Simulation summary

r2SCAN run on RhCuSn4 in No. 140 finished: spectral width of the indefinite-permittivity range = 0.00 eV, mean imaginary dielectric constant ε₂ due to interband transitions at wavelengths of 800 to 2500 nm = 48
r2SCAN+U run on La3CeO6 in No. 148 finished: volume per atom = 18.3 Å3/atom
r2SCAN shifted to the HSE06 gap run on Nd3BiO4Cl4 in Pmm2 finished: refractive index along the a axis at 589 nm = 2.13, b-axis refractive index at 589 nm = 2.13, nc(589 nm) = 2.07
r2SCAN run on NiPd in No. 63 finished: heat of formation = 0.07 eV/atom
r2SCAN run on Y3C2Sb in No. 194 finished: resistivity–mean free path product along the worst axis = 103 ×10⁻¹⁶ Ω m², current spin polarisation P = 2 %
r2SCAN run on Ca2RuZn3 in No. 166 finished: Ru NQCC (absolute value) = 39.5 MHz, highest NQR transition frequency for Ru = 11.8 MHz, principal EFG component Vzz at the Zn site = -8.53 ×10²¹ V/m², asymmetry parameter of the electric field gradient at Zn = 0.13, Zn NQCC (absolute value) = 25.2 MHz, highest NQR transition frequency for Zn = 7.52 MHz
r2SCAN run on TaNiVS4 in No. 74 finished: m(Ni) = -0.61 μ_B, m(Ta) = 0.13 μ_B, m(V) = 1.90 μ_B
r2SCAN run on TmSeF in Pnma finished: CBM effective mass = 1.50 m_e
r2SCAN run on HfZrZn2 in P4/mmm (remark: metallic, and in good metals electrons carry most of the heat) finished: Wiedemann–Franz electronic thermal conductivity at 300 K = 31 W/m-K, ratio of bulk to shear moduli (K/G) = 2.24, P-wave velocity VP = 4.55 km/s, shear-wave speed cs = 2.41 km/s, mean sound velocity vm = 2.69 km/s, Debye temperature = 305 K, κ_min = 0.76 W/m-K
r2SCAN run on SrAu2In2 in I4/mmm finished: resistivity–mean free path product along the worst axis = 17.1 ×10⁻¹⁶ Ω m²
r2SCAN run on NaAlH3 in Imm2 finished: principal EFG component Vzz at the Na site = 0.65 ×10²¹ V/m², asymmetry parameter of the electric field gradient at Na = 0.05, Na NQCC (absolute value) = 1.64 MHz, highest NQR transition frequency for Na = 0.818 MHz, principal EFG component Vzz at the Al site = -1.76 ×10²¹ V/m², asymmetry parameter of the electric field gradient at Al = 0.71
r2SCAN+U run on Ca2Fe2O5 in No. 55 finished: ratio of bulk to shear moduli (K/G) = 2.65, P-wave velocity VP = 6.78 km/s, shear-wave speed cs = 3.40 km/s, mean sound velocity vm = 3.81 km/s, Debye temperature = 497 K, κ_min = 1.4 W/m-K
r2SCAN run on Ca2Rh2In in No. 15 finished: minimum Rh–Rh interatomic distance = 2.53 angstrom, Rh–In nearest-neighbor distance = 2.66 angstrom, Ca–Rh nearest-neighbor distance = 2.99 angstrom
r2SCAN run on Sc2RhAu in No. 123 finished: plasma energy = 6.05 eV, Fermi-surface rms average of vF = 6.58 ×10⁵ m/s, figure of merit ρ0λ = 9.33 ×10⁻¹⁶ Ω m², ωp,min = 5.69 eV, highest plasma frequency ωp in any direction = 6.71 eV, resistivity × MFP along the best axis = 8.10 ×10⁻¹⁶ Ω m²
r2SCAN run on filled skutterudite SrOs4Sb12 finished: plasma energy = 1.99 eV, Fermi-surface rms average of vF = 2.09 ×10⁵ m/s, figure of merit ρ0λ = 31.2 ×10⁻¹⁶ Ω m²
r2SCAN run on DyAgSe2 in No. 109 finished: CBM effective mass = 0.23 m_e